orthorhombic cesium copper vanadium sulfide (Cs2CuVS4) (space group Fddd), compare: mixture by PBEsol against the same mixture -> ΔE vs. competing-phase mixture (PBEsol) -26 meV per atom
Ba6Dy3GaO12 (space group P2/c), compare: mixture by PBEsol against the same mixture -> ΔE vs. competing-phase mixture (PBEsol) 28 meV per atom
tetragonal holmium nickel antimonide (HoNiSb2) (space group P4/nmm), compare: mixture by PBEsol against the same mixture -> ΔE vs. competing-phase mixture (PBEsol) 6 meV per atom
cubic scandium thallium boride (Sc3TlB) (space group Pm-3m), compare: mixture by PBEsol against the same mixture -> ΔE vs. competing-phase mixture (PBEsol) 99 meV per atom
skutterudite Fe4CeP12, compare: mixture by PBEsol against the same mixture -> ΔE vs. competing-phase mixture (PBEsol) -101 meV per atom
hexagonal cerium osmium boride (CeOs3B2) (space group P6/mmm), compare: mixture by PBEsol against the same mixture -> ΔE vs. competing-phase mixture (PBEsol) -5 meV per atom
Ba2(BO3)(NO3) (space group Pmmn), compare: mixture by PBEsol against the same mixture -> ΔE vs. competing-phase mixture (PBEsol) 62 meV per atom
orthorhombic cesium bismuth hafnium oxide (CsBiHf2O6) (space group Pmc21), compare: mixture by PBEsol against the same mixture -> ΔE vs. competing-phase mixture (PBEsol) 27 meV per atom
tetragonal Ni2PaB2C (space group I4/mmm), compare: mixture by PBEsol against the same mixture -> ΔE vs. competing-phase mixture (PBEsol) -10 meV per atom
rhombohedral palladium lead bismuth sulfide (Pd3PbBiS2) (space group R-3m), compare: mixture by PBEsol against the same mixture -> ΔE vs. competing-phase mixture (PBEsol) 10 meV per atom
rhombohedral lithium nickel gallium germanide (Li4Ni3GaGe2) (space group R3m), compare: mixture by PBEsol against the same mixture -> ΔE vs. competing-phase mixture (PBEsol) 23 meV per atom
hexagonal CoH3TeO6 (space group P63), compare: mixture by PBEsol against the same mixture -> ΔE vs. competing-phase mixture (PBEsol) 21 meV per atom